Computed values

Task: estimate the DFT-PBEsol result for ordered InAs0.6Sb0.4(11-20) surface [R3m] (d_slab = 6.6 Å).
Answer: γ_surf 0.5 J m-2

Task: estimate the DFT-PBE result for the (11-20) surface of Ir2Pd2GeSi [P3m1] (6.2 Å film).
Answer: γ_surf 1.5 J m-2

Q: What does SevenNet-0 (machine-learned potential) give for InGaAl2N4(010) surface [Cm] (d_slab = 6.4 Å)?
A: The γ_surf is 1.5 J m-2.

Q: What does DFT (r2SCAN) give for NiRhCuAl(110) surface [Pmm2] (d_slab = 6.4 Å) (remark: doubtful: it includes the strain energy of another functional's geometry)?
A: The γ_surf is 1.5 J m-2.